- ZrMoN (space group P4/nmm), interstitial carbon atom (Cᵢ): r²SCAN C binding energy (one added atom) -0.83 eV, lattice volume expansion due to a single carbon interstitial 6.6 Å^3, difference in total cell magnetic moment (with minus without one interstitial C atom) 0.00 μ_B